We ran MACE-MPA-0 (machine-learned potential) on Sr4CuAuAs2 (P4/mmm) and found that its formation energy per atom is -0.8 eV/atom. We ran SCAN+rVV10 on FeBiO4 (I41md) (remark: doubtful: it includes the strain energy of another functional's geometry) and found that its formation energy per atom is -1.2 eV/atom. We ran RPA@r2SCAN on IrSn (P21/c) (remark: doubtful: it includes the strain energy of another functional's geometry) and found that its formation energy per atom is -0.2 eV/atom. When Mg2ZrRu4Ge (P4/mmm) is calculated with r2SCAN, the formation energy per atom is -0.3 eV/atom. When MgAg2Sn (P4/mmm) is calculated with RPA@r2SCAN, the formation energy per atom is -0.1 eV/atom. We ran r2SCAN on Sr3MoO6 (C2/m) and found that its formation energy per atom is -2.9 eV/atom. When Pt3Au2Ga2 (R-3m) is calculated with r2SCAN, the formation energy per atom is -0.3 eV/atom. We ran HSE06 on Sr2ZrPbO6 (R3) (remark: doubtful: it includes the strain energy of another functional's geometry) and found that its formation energy per atom is -2.6 eV/atom.